Simulation summary

hydroxylated rutile SnO2(110), with 4.7 terminal OH and 4.7 bridging OH per nm², reaction O-Sn(OMe)3* + H2O → O-Sn(OH)(OMe)2* + MeOH (co-reactant's ligand exchange; following O-H* + Sn(OMe)4 → O-Sn(OMe)3* + MeOH; the grafted Sn is bonded to one O and one OH of the surface), 1.29 nm² cell / HSE06-D3(BJ)//r2SCAN+rVV10 (remark: not checked against measurements; sensitive to the slab's thickness; the starting surface has a lower form) / adsorption energy before reaction (negative if bound) -0.76 eV / reaction energy (from the separated reactants to the separated products) 0.04 eV / reaction energy (from the separated reactants to the separated products, at the best site found) -0.15 eV / reaction energy (from the separated reactants to the adsorbed products, before desorption) -0.47 eV / desorption energy of the gaseous product 0.51 eV
dissociation of adsorbed SiI2 into adsorbed SiI and I on the Co/Si-terminated CoSi2(110) surface / rev-vdW-DF2 (remark: this method missed its lab check; an adsorbate has partly split) / activation barrier from the adsorbed reactant 0.27 eV